ωB97X-D3(BJ) run on gaseous Si(OMe)3(dmae), name: (2-dimethylaminoethoxy)trimethoxysilane finished: zero-point energy = 7.514 eV
ωB97X-D3(BJ) run on gaseous Mg(SiMe3)2, name: bis(trimethylsilyl)magnesium finished: zero-point energy = 6.087 eV